Simulation summary

[r2SCAN with HSE06 band edges] CoPt/a-SiO2 stack (remark: a learned potential made the glass; doubtful): Schottky barrier to the valence band = 4.41 eV
[r²SCAN] Zn3SiO4(O2) (C2221): volume = 12.4 Å³ per atom
[r2SCAN+rVV10 with HSE06 band edges] trigonal ZrS2 (0001)/hexagonal ZnS (0001)A interface, fit 2: valence band lineup (ZrS2 measured from ZnS) = 0.838 eV, conduction band lineup (ZrS2 measured from ZnS) = -0.933 eV
[r²SCAN] TaV8Zn3Ga2C4 (P-6m2): volume = 12.3 Å³ per atom
[r²SCAN] Fe5Co4Al (P4/mmm): theoretical VBM–CBM gap = 0.00 eV
[HSE06+SOC] interface of InAs with Al0.9375In0.0625As grown on InP(001): conduction band lineup (Al0.9375In0.0625As measured from InAs) = 0.847 eV, valence band lineup (InAs measured from Al0.9375In0.0625As) = 0.494 eV, theoretical band gap Eg of InAs = 0.319 eV, theoretical band gap Eg of Al0.9375In0.0625As = 1.66 eV
[r2SCAN+rVV10] F-43m CdTe(110) on I41/amd HfSiO4(101): work of separation per unit area = 0.458 J/m2, shortest distance across the interface = 2.35 Å, interfacial dipole energy = 0.375 eV
[r²SCAN] a-YO0.91N0.39/4H-SiC heterojunction (remark: a learned potential made the glass): density ρ of the insulating film = 4.78 g/cc, insulator ε∞ = 4.55